Calculated properties

[r2SCAN] tetragonal ordered Ge0.25Si0.75O2 (P-4, #81), B-for-Si substitution (B_Si) (site 2 of 2), 1 in 6: calculated maximum gap around the Fermi energy = 5.334 eV, calculated energy separation between the highest filled and lowest empty states = 0.000 eV
[HSE06] tetragonal Pb2SnTiO6 (P4mm, #99), neutral antisite Sn on the Ti sublattice (Sn_Ti), 40-atom cell: calculated maximum gap around the Fermi energy = 3.677 eV, calculated energy separation between the highest filled and lowest empty states = 3.677 eV
[HSE06] MgI2, sheet: calculated maximum gap around the Fermi energy = 4.621 eV, calculated energy separation between the highest filled and lowest empty states = 4.621 eV
[HSE06+D4] tetragonal ordered In0.5Ga0.25Al0.25N (I-4, #82): calculated maximum gap around the Fermi energy = 1.923 eV, calculated energy separation between the highest filled and lowest empty states = 1.923 eV